monoclinic HfO₂, (Hᵢ–C_O) defect complex, O site with 3 Hf ligands, mean bond length 2.08 Å, net spin moment 0 μB when the charge is +3 and 1 μB when it is +2, metastable geometry at charge +3 / HSE06 hybrid DFT (remark: it has rearranged away from the named sites; one charge is never the lowest (negative U); such energies were too low in their lab check) / vertical photoionization energy (electron release from charge +2): 5.42 eV
β-Ga₂O₃ (space group C2/m, #12), (V_O–V_O) defect complex, at O sites with 3 Ga neighbors (average 1.91 Å) and 3 Ga neighbors (average 1.87 Å), spin moment 1 μB in the +1 charge state and 0 μB in the 0 charge state, with the 0 charge state in a metastable structure / r2SCAN meta-GGA (remark: one charge is never the lowest (negative U); such energies were too low in their lab check) / vertical photoionization energy (electron release from charge 0): 1.73 eV